DFT results

Crystal  Space group  Theory  Lowest optical phonon frequency at Γ (imaginary shown as negative) [cm-1]
tetragonal Y2ZrN3  I4/mmm, #139  r²SCAN  166.8